DFT results

D019 WIr₃ (space group No. 194), Zr(W) center, 1 out of 6 by r2SCAN meta-GGA → density of states within about 0.4 eV of the Fermi level 0.473 states/eV per atom
Ni₂AgAl₃ (space group No. 156), Co(Ni) center (6-fold site), 1 out of 8 by r2SCAN meta-GGA → density of states within about 0.4 eV of the Fermi level 0.508 states/eV per atom
Sr₂Pd₃AlSi₄ (space group No. 115), neutral Si(Pd) center (5-fold site), supercell size: 30 atoms by r2SCAN meta-GGA → density of states within about 0.4 eV of the Fermi level 0.323 states/eV per atom
Pb₂TiNbO₆ (space group No. 123), Bi(Pb) center, 1 out of 8 by GGA-PBEsol → density of states within about 0.4 eV of the Fermi level 0.324 states/eV per atom
Co₅Ni₂Al₇ (space group No. 12), neutral Ni(Al) center (next to 6 Al, 6 Co and 2 Ni), supercell size: 28 atoms by HSE06 hybrid DFT → density of states within about 0.4 eV of the Fermi level 0.266 states/eV per atom, spin polarisation near the Fermi level 1.37 %, net spin moment of the cell 11.02 μB, largest spin moment on one atom 1.375 μB
Fe₄CoNi₁₁ (space group No. 123) by r²SCAN-L → density of states within about 0.4 eV of the Fermi level 0.731 states/eV per atom, spin polarisation near the Fermi level -59.86 %, largest spin moment on one atom 2.917 μB
SrRhAl₄Si₂ (space group No. 123), Ag(Rh) center, 12.5% Ag substitution by MS-PBEl → density of states within about 0.4 eV of the Fermi level 0.239 states/eV per atom
Ti₅MoN₆ (space group No. 139) by GGA-PBEsol → density of states within about 0.4 eV of the Fermi level 0.760 states/eV per atom, energy of mixing from MoN and TiN in the Pm-3m structure -12.17 meV/atom
HfAlC₂ (space group No. 123), neutral Al(Hf) center, supercell size: 32 atoms by r²SCAN+SOC → density of states within about 0.4 eV of the Fermi level 0.495 states/eV per atom
Ti₄RhBi₂ (space group No. 15) by GGA-PBEsol (remark: doubtful: the average over energy may be far from the value at the Fermi level itself, and can even change the other way) → density of states within about 0.4 eV of the Fermi level 1.051 states/eV per atom
SnSi₅C₃Ge₃ (space group No. 25) by vdW-DF-C09 → density of states within about 0.4 eV of the Fermi level 0.104 states/eV per atom
SrPb3TiVO8 (space group Amm2) by GGA-PBEsol → density of states within about 0.4 eV of the Fermi level 0.299 states/eV per atom, spin polarisation near the Fermi level 67.73 %, largest spin moment on one atom 0.571 μB